According to PBEsol + Landauer transport, the N-decorated (11-24)[1-100] symmetric tilt grain boundary in hcp Ru (interstitial segregant, 1.55 atoms/nm² of boundary) (remark: the same calculation in r2SCAN missed its lab check on pure metals' clean boundaries; may not be converged) has a RA_doped − RA_clean of -0.091 fΩ m², a specific resistance of 0.650 fΩ m², an electron reflection coefficient R (mean) of 53.3 % and a G/A (Landauer) of 0.8200 ×10¹⁵ S/m².

According to r²SCAN + Landauer transport, O at the (221)[1-10] Σ9 STGB of fcc Cu (interstitial segregant, 5.21 atoms/nm² of boundary) (remark: this method missed its lab check on pure metals' clean boundaries) has a RA_doped − RA_clean of 0.561 fΩ m², a specific resistance of 0.809 fΩ m², an electron reflection coefficient R (mean) of 48.0 % and a G/A (Landauer) of 0.5929 ×10¹⁵ S/m².

According to LAK + Landauer transport, Sc at the Σ11 (113)[1-10] symmetric tilt grain boundary in fcc Ir (substituting for Ir, 2.72 solute atoms per nm²) (remark: the same calculation in r2SCAN missed its lab check on pure metals' clean boundaries; may not be converged) has a RA_doped − RA_clean of 0.267 fΩ m², a specific resistance of 0.566 fΩ m², an electron reflection coefficient R (mean) of 53.2 % and a G/A (Landauer) of 0.9397 ×10¹⁵ S/m².

At the r²SCAN + Landauer transport level, Sn_Al substitution at the Σ3 (112)[1-10] STGB in CsCl-type NiAl (segregant areal density 2.49 nm^-2) (remark: this method missed its lab check on pure metals' clean boundaries; may not be converged) shows a RA_doped − RA_clean of 0.031 fΩ m², a specific resistance of 0.322 fΩ m², an electron reflection coefficient R (mean) of 25.2 % and a G/A (Landauer) of 0.7831 ×10¹⁵ S/m².